First-principles data

Calculations on Li2Mn6HgO12 (space group P-3) with PBE+U yield an a-axis lattice constant of 9.326 angstrom and a c of 2.899 angstrom.

With PBE+D3(BJ), we obtain for Al1 B1 P2 (space group P-3m1) (under an applied pressure of 8 GPa) an a-axis lattice constant of 3.174 angstrom, a c of 12.14 angstrom, a D_calc of 3.127 g/cc, an average nearest-neighbor distance of 2.061 angstrom, a minimum distance from B to its nearest neighbors of 1.894 angstrom and a longest center-to-vertex distance in the B coordination polyhedron of 1.894 angstrom.

When LiCrS2 (ordered NiAs type, P-3m1) is measured, the density is 3.26 g/cm³ (X-ray density, X-ray diffraction). With PBEsol, we obtain for LiCrS2 (space group C2/m) an a-axis lattice constant of 5.819 angstrom, a b of 3.440 angstrom, a c of 5.958 angstrom, a D_calc of 3.426 g/cc, an average nearest-neighbor distance of 2.418 angstrom and a β angle of the conventional unit cell of 90.45 degrees.

With PBEsol, we obtain for FeNiB (space group Ima2) (+1.2% biaxial strain in the (001) plane) an a-axis lattice constant of 4.237 angstrom, a b of 5.049 angstrom, a c of 4.903 angstrom, a D_calc of 7.938 g/cc, an average nearest-neighbor distance of 2.121 angstrom and a minimum distance from Fe to its nearest neighbors of 2.129 angstrom.

With PBE+D3(BJ), we obtain for Bi3 S3 Sb1 Te3 (space group R3m) (-1% [1-100] uniaxial strain) an a-axis lattice constant of 4.133 angstrom, a c of 57.64 angstrom, a D_calc of 7.126 g/cc, an average nearest-neighbor distance of 2.904 angstrom, a minimum distance from Bi to its nearest neighbors of 2.741 angstrom and a longest center-to-vertex distance in the Bi coordination polyhedron of 3.213 angstrom.

With PBEsol, we obtain for Ba1 Hf2 O6 Pb1 (space group P4/mmm) ((001) in-plane biaxial strain of -3%) an a-axis lattice constant of 4.008 angstrom, a c of 8.398 angstrom, a D_calc of 9.817 g/cc, an average nearest-neighbor distance of 2.189 angstrom, a minimum distance from Hf to its nearest neighbors of 2.004 angstrom and a longest center-to-vertex distance in the Hf coordination polyhedron of 2.122 angstrom.

With PBE+D3(BJ), we obtain for In2TeSe (space group R3m) an a-axis lattice constant of 4.190 angstrom, a c of 25.45 angstrom, a D_calc of 5.615 g/cc and an average nearest-neighbor distance of 2.756 angstrom.

With PBE, we obtain for FePtPdNi (space group Pmmm) (+2.4% biaxial strain in the (010) plane) an a-axis lattice constant of 3.755 angstrom, a b of 3.739 angstrom, a c of 3.964 angstrom, a D_calc of 12.41 g/cc, an average nearest-neighbor distance of 2.650 angstrom and a minimum distance from Pt to its nearest neighbors of 2.650 angstrom.